Simulation summary

DFT (r2SCAN) predicts that InAl₂SnS₆ (C2/c, monoclinic) has a resistivity times mean free path along worst axis of 288 ×10⁻¹⁶ Ω m².

DFT (r2SCAN) gives Ca₂MgIr₂Al (Ibam, orthorhombic) a resistivity times mean free path along worst axis of 49.9 ×10⁻¹⁶ Ω m².

DFT (r2SCAN) predicts that Nb₄Cr₃Ru (Pmmm, orthorhombic) has a resistivity times mean free path along worst axis of 12.8 ×10⁻¹⁶ Ω m² and a spin polarisation of current of -5 %.

DFT (r2SCAN) predicts that Ti₄Ir₂In₅ (P2/m, monoclinic) has a resistivity times mean free path along worst axis of 71.0 ×10⁻¹⁶ Ω m².

DFT (r2SCAN) gives Au₂PdAl (Fmmm, orthorhombic) a resistivity times mean free path along worst axis of 15.9 ×10⁻¹⁶ Ω m².

DFT (r2SCAN) gives YPd4Ga2 (P42/mnm) a resistivity times mean free path along worst axis of 21.8 ×10⁻¹⁶ Ω m².

DFT (r2SCAN) gives TaVCrRu (P4mm) a resistivity times mean free path along worst axis of 19.3 ×10⁻¹⁶ Ω m².

DFT (r2SCAN) predicts that Ba₂Ag₅Zn₃ (P-4m2, tetragonal) has a resistivity times mean free path along worst axis of 30.8 ×10⁻¹⁶ Ω m².

DFT (r2SCAN) predicts that CaIrIn₂Al₂ (Pmma, orthorhombic) has a resistivity times mean free path along worst axis of 44.7 ×10⁻¹⁶ Ω m².

DFT (r2SCAN) predicts that Ta₂RhCu (P4mm, tetragonal) has a resistivity times mean free path along worst axis of 32.5 ×10⁻¹⁶ Ω m².

DFT (r2SCAN) gives Ru5AlSi4 (P4/mmm) a resistivity times mean free path along worst axis of 22.2 ×10⁻¹⁶ Ω m².

DFT (r2SCAN) gives TaNb₂C₂ (Immm, orthorhombic) a resistivity times mean free path along worst axis of 25.2 ×10⁻¹⁶ Ω m².

DFT (r2SCAN) gives Y2Pd4ZnGe3 (P-4m2) a resistivity times mean free path along worst axis of 26.1 ×10⁻¹⁶ Ω m².

DFT (r2SCAN) predicts that Fe₂Pt (Immm, orthorhombic) has a resistivity times mean free path along worst axis of 11.1 ×10⁻¹⁶ Ω m² and a spin polarisation of current of 55 %.

DFT (r2SCAN) predicts that SrPd₃AgIn (P-6m2, hexagonal) has a resistivity times mean free path along worst axis of 25.7 ×10⁻¹⁶ Ω m².

DFT (r2SCAN) gives Au₃Zn₂Al₂ (C2/m, monoclinic) a resistivity times mean free path along worst axis of 12.6 ×10⁻¹⁶ Ω m².

DFT (r2SCAN) gives Ca₇Pd₄Sn₁₃ (P4/m, tetragonal) a resistivity times mean free path along worst axis of 48.3 ×10⁻¹⁶ Ω m².

DFT (r2SCAN) gives La₂Cu₄Sn₃Ge (P-4m2, tetragonal) a resistivity times mean free path along worst axis of 25.7 ×10⁻¹⁶ Ω m².

r²SCAN+U predicts that YbV(AsO4)2 (C2/m) has a resistivity times mean free path along worst axis of 316 ×10⁻¹⁶ Ω m² and a spin polarisation of current of 100 %.

DFT (r2SCAN) predicts that Mg₂Ag₆Ga₃ (P-1, triclinic) has a resistivity times mean free path along worst axis of 18.1 ×10⁻¹⁶ Ω m².

DFT (r2SCAN) gives SrCuZnAl (R3m) a resistivity times mean free path along worst axis of 31.4 ×10⁻¹⁶ Ω m².

r²SCAN+rVV10 predicts that Yb₂CdSb₂ (Cmc2₁, orthorhombic) has a resistivity times mean free path along worst axis of 195 ×10⁻¹⁶ Ω m².

DFT (r2SCAN) predicts that MgPt₄Cu₃ (Pmma, orthorhombic) has a resistivity times mean free path along worst axis of 14.7 ×10⁻¹⁶ Ω m².

r²SCAN+rVV10 predicts that indium(I) selenide (P6₃/mmc, hexagonal) has a resistivity times mean free path along worst axis of 33.3 ×10⁻¹⁶ Ω m².